{"compound": "H abstraction from adsorbed cyclopentadiene by the Mo(110) surface to form Cp(ads) and H(ads)", "method": "RPBE//rev-vdW-DF2", "remark": "not checked against measurements", "ΔE of reaction with adsorbates at infinite separation [eV]": -0.63}
{"compound": "amorphous Si3N4 film surface with NH2 and NH site densities of 4.3 and 4.3 nm⁻², respectively", "system": "reaction Mo(MeCp)(CO)2(NO) → Mo(MeCp)(CO)(NO)* + CO (Mo(MeCp)(CO)2(NO) = dicarbonyl(methylcyclopentadienyl)(nitrosyl)molybdenum), 1.16 nm² cell", "method": "r2SCAN+rVV10", "remark": "not checked against measurements; its edge-sharing tetrahedra may be unusually reactive; one patch of a glass that a learned potential made; the slab has a lower form", "reaction energy from the separated reactants to the adsorbed products [eV]": 0.04, "ΔE_r for non-interacting reactants going to non-interacting products [eV]": 0.24, "product desorption energy [eV]": 0.20}